First-principles data

* gaseous IrF5, name: iridium pentafluoride: CCSD(T)//ωB97X-D3(BJ) (remark: not checked against measurements; a large triples correction; includes a large, rough spin-orbit shift) vertical ionization energy 12.36 eV
* gaseous IrO2(OH)2, name: dihydroxodioxoiridium: ωB97M-V//ωB97X-D3(BJ) (remark: not checked against measurements; unsure, as CCSD(T) disagrees) vertical ionization energy 9.86 eV, adiabatic ionization energy 9.56 eV, adiabatic electron affinity 2.99 eV
* gaseous ZnMe2(NHMe2), name: (dimethylamine)dimethylzinc: ωB97M-V//ωB97X-D3(BJ) (remark: not checked against measurements) vertical ionization energy 8.60 eV, adiabatic ionization energy 7.59 eV
* gaseous SiFBrI2, name: bromofluorodiiodosilane: B2GP-PLYP-D3(BJ)//ωB97X-D3(BJ) vertical ionization energy 9.69 eV, adiabatic ionization energy 9.46 eV
* gaseous HfCp, name: (cyclopentadienyl)hafnium: CCSD(T)//ωB97X-D3(BJ) (remark: not checked against measurements; spin-contaminated) vertical ionization energy 6.20 eV, vertical electron affinity 0.29 eV
* gaseous Pd(O2CH)2, name: bis(formato)palladium: B2GP-PLYP-D3(BJ)//ωB97X-D3(BJ) (remark: not checked against measurements) vertical ionization energy 10.10 eV, adiabatic ionization energy 10.03 eV, vertical electron affinity 1.42 eV, adiabatic electron affinity 2.57 eV, anion vertical detachment energy 3.95 eV
* gaseous Zr(OtBu), name: (tert-butoxo)zirconium: B2GP-PLYP-D3(BJ)//ωB97X-D3(BJ) (remark: not checked against measurements; spin-contaminated) vertical ionization energy 5.78 eV, adiabatic ionization energy 5.71 eV, vertical electron affinity 0.08 eV, adiabatic electron affinity 0.21 eV, anion vertical detachment energy 0.38 eV
* gaseous Re(O)Me, name: methyloxorhenium: ωB97M-V//ωB97X-D3(BJ) vertical ionization energy 8.46 eV
* gaseous Mg(thd)2, name: bis(2,2,6,6-tetramethyl-3,5-heptanedionato)magnesium: r2SCAN-D4//ωB97X-D3(BJ) (remark: not checked against measurements) vertical ionization energy 7.67 eV, adiabatic ionization energy 7.52 eV, adiabatic electron affinity 0.49 eV, anion vertical detachment energy 0.73 eV
* gaseous WOBr4, name: tetrabromooxotungsten: r2SCAN-D4//ωB97X-D3(BJ) (remark: not checked against measurements) vertical ionization energy 9.49 eV, adiabatic ionization energy (the cation is rearranged) 9.26 eV, vertical electron affinity 3.31 eV, adiabatic electron affinity 3.51 eV, anion vertical detachment energy 3.59 eV
* gaseous WOS, name: oxosulfidotungsten: r2SCAN-D4//ωB97X-D3(BJ) (remark: not checked against measurements; a ground state's spin is unsure) vertical ionization energy 8.37 eV, adiabatic ionization energy 8.32 eV, vertical electron affinity 2.15 eV, adiabatic electron affinity 2.19 eV
* gaseous In(O2CH), name: (formato)indium: PBE0-D3(BJ)//ωB97X-D3(BJ) (remark: not checked against measurements) vertical ionization energy 9.11 eV, adiabatic ionization energy 9.00 eV, vertical electron affinity 0.30 eV, adiabatic electron affinity 0.38 eV, anion vertical detachment energy 0.52 eV
* gaseous GeCl2I2, name: dichlorodiiodogermane: CCSD(T)//ωB97X-D3(BJ) vertical ionization energy 9.85 eV
* gaseous CuF2, name: copper difluoride: PBE0-D3(BJ)//ωB97X-D3(BJ) vertical ionization energy 12.77 eV
* gaseous Zn(CH2Ph)Cl, name: (benzyl)chlorozinc: PBE0-D3(BJ)//ωB97X-D3(BJ) vertical ionization energy 8.38 eV
* gaseous c-C5F10, name: decafluorocyclopentane: r2SCAN-D4//ωB97X-D3(BJ) (remark: this method's mean absolute error is over its lab check's limit) vertical ionization energy 11.75 eV, adiabatic electron affinity 1.01 eV